{"compound": "TbSF", "space_group": "P4/nmm", "system": "chlorine incorporated on the sulfur sublattice, at the allowed chemical potentials that minimize its formation energy", "method": "r²SCAN with HSE06 band edges", "remark": "Its formation energy is below zero at every Fermi level, so either the crystal takes up this defect in bulk, or a competing phase that would limit it isn't listed", "formation energy with Fermi level in mid gap [eV]": -1.21}
{"compound": "KCdSb", "space_group": "P4/nmm", "system": "potassium vacancy defect, at the allowed chemical potentials that minimize its formation energy", "method": "r²SCAN+rVV10 with HSE06 band edges", "formation energy with Fermi level in mid gap [eV]": 0.46}
{"compound": "ilmenite-type TiSnO3", "space_group": "R-3", "system": "Eu on Sn's site, in the growth that favours it most", "method": "r²SCAN+rVV10 with HSE06 band edges", "formation energy with Fermi level in mid gap [eV]": 1.20}
{"compound": "Sn₂O(CN₂)", "space_group": "Pccn", "system": "tin antisite on the nitrogen site, equilibrated with the crystal's decomposition phases", "method": "r²SCAN with HSE06 band edges", "formation energy with Fermi level in mid gap [eV]": 3.68}
{"compound": "MgMo₃S₄", "space_group": "P-1", "system": "arsenic incorporated on the sulfur sublattice, 2i, frac. coords. 0.29 0.36 0.64, growth conditions minimizing the defect's E_form", "method": "r²SCAN with HSE06 band edges", "remark": "further charges may be stable", "formation energy with Fermi level in mid gap [eV]": 0.76}
{"compound": "X1-Lu₂SiO₅", "system": "lutetium interstitial, at the allowed chemical potentials that minimize its formation energy", "method": "r²SCAN with HSE06 band edges", "formation energy with Fermi level in mid gap [eV]": 3.55}
{"compound": "MgZnSn₂As₄", "space_group": "I-4", "system": "lithium incorporated on the zinc sublattice, at the allowed chemical potentials that minimize its formation energy", "method": "r²SCAN+rVV10 with HSE06 band edges", "formation energy with Fermi level in mid gap [eV]": 0.43}
{"compound": "tetradymite-type Sb₂Te₂Se", "system": "praseodymium incorporated on the antimony sublattice, at the allowed chemical potentials that minimize its formation energy", "method": "r²SCAN+rVV10 with HSE06 band edges", "formation energy with Fermi level in mid gap [eV]": 0.89}
{"compound": "Cu₂HgSiTeS₃", "space_group": "Cm", "system": "nitrogen incorporated on the sulfur sublattice, Wyckoff position 2a at (0.89, 0, 0.73), chemical potentials most favourable to the defect", "method": "r²SCAN with HSE06 band edges", "remark": "further charges may be stable", "formation energy with Fermi level in mid gap [eV]": 2.73}
{"compound": "Cs₂RbGe₂Br₇", "space_group": "C2/m", "system": "germanium vacancy defect, equilibrated with the crystal's decomposition phases", "method": "r²SCAN+rVV10 with HSE06 band edges", "remark": "further charges may be stable", "formation energy with Fermi level in mid gap [eV]": -0.57}
{"compound": "titanite-type CaAlTaO₅", "system": "oxygen vacancy defect, 8f position, fractional coordinates 0.19, 0.44, 0.91, synthesis conditions most favouring the defect", "method": "r²SCAN with HSE06 band edges", "formation energy with Fermi level in mid gap [eV]": -0.68}
{"compound": "Sr₂CaP₂", "space_group": "Ibam", "system": "lanthanum incorporated on the strontium sublattice, at the allowed chemical potentials that minimize its formation energy", "method": "r²SCAN+rVV10 with HSE06 band edges", "remark": "further charges may be stable", "formation energy with Fermi level in mid gap [eV]": 0.54}
{"compound": "La₃CuSnSe₇", "space_group": "P6₃", "system": "fluorine incorporated on the selenium sublattice, 6c site at fractional coordinates (0.1, 0.25, 0.47), growth optimized for forming this defect", "method": "r²SCAN+rVV10 with HSE06 band edges", "formation energy with Fermi level in mid gap [eV]": 1.75}
{"compound": "wurtsalt ZnZrN2", "space_group": "P3m1", "system": "Zr vacancy, in equilibrium with the phases into which the crystal would decompose", "method": "r²SCAN with HSE06 band edges", "remark": "further charges may be stable", "formation energy with Fermi level in mid gap [eV]": 4.34}
{"compound": "La₃BeAlS₇", "space_group": "P6₃", "system": "beryllium vacancy defect, at the allowed chemical potentials that minimize its formation energy", "method": "r²SCAN with HSE06 band edges", "remark": "further charges may be stable", "formation energy with Fermi level in mid gap [eV]": 1.43}
{"compound": "Au₃ScO₆", "space_group": "P-1", "system": "scandium interstitial, equilibrated with the crystal's decomposition phases", "method": "r²SCAN with HSE06 band edges", "remark": "further charges may be stable", "formation energy with Fermi level in mid gap [eV]": 4.37}
{"compound": "Ag₁₀Si₄O₁₃", "space_group": "P-1", "system": "phosphorus incorporated on the silicon sublattice, chemical potentials from equilibrium with the compound's decomposition products, position 2i, (x, y, z) = (0.07, 0.97, 0.25)", "method": "r²SCAN with HSE06 band edges", "formation energy with Fermi level in mid gap [eV]": 0.29}
{"compound": "Li₃BS₃", "space_group": "Pnma", "system": "beryllium incorporated on the boron sublattice, at the allowed chemical potentials that minimize its formation energy", "method": "r²SCAN with HSE06 band edges", "formation energy with Fermi level in mid gap [eV]": 0.46}
{"compound": "Y2Se3", "space_group": "Fddd", "system": "interstitial Li, in the growth that favours it most", "method": "r²SCAN+rVV10 with HSE06 band edges", "formation energy with Fermi level in mid gap [eV]": -1.05}
{"compound": "Zn₂Si₂As₃P", "space_group": "C2", "system": "hydrogen interstitial defect, at the allowed chemical potentials that minimize its formation energy", "method": "r²SCAN with HSE06 band edges", "formation energy with Fermi level in mid gap [eV]": 1.85}
{"compound": "Ag₂GeO₃", "space_group": "P2₁2₁2₁", "system": "germanium interstitial, equilibrated with the crystal's decomposition phases", "method": "r²SCAN with HSE06 band edges", "remark": "further charges may be stable", "formation energy with Fermi level in mid gap [eV]": 4.67}
{"compound": "Cu2SiSeS2", "space_group": "Imm2", "system": "S on Se's site, in the growth that favours it most", "method": "r²SCAN with HSE06 band edges", "formation energy with Fermi level in mid gap [eV]": 0.15}
{"compound": "Sr2AlGeP", "space_group": "P21/m", "system": "Ni on Al's site, in the growth that favours it most", "method": "r²SCAN+rVV10 with HSE06 band edges", "formation energy with Fermi level in mid gap [eV]": 2.42}
{"compound": "SrCa3O4", "space_group": "Pm-3m", "system": "Sr on Ca's site, in the growth that favours it most", "method": "r²SCAN with HSE06 band edges", "formation energy with Fermi level in mid gap [eV]": 0.03}